First-principles data

compound, space group, theory, theoretical E_gap [eV]
CaY2O4, #227, DFT-r2SCAN, 4.80